First-principles data

When a free-standing (100) slab of polar orthorhombic (Pca21) HfO₂ with 6 cation layers (polarization along c, H₂O adsorbed on both sides, 2 per side per 25 Å² surface cell) is calculated with HSE06 on r²SCAN+rVV10 geometries (remark: not checked against measurements; sensitive to the arrangement of H), the vacuum-level difference ΔE_vac between the two sides (absolute value) is 0.01 eV and the ionization energy shift with respect to the bare film (referenced to the bulk band edge, average of both faces) is -1.82 eV.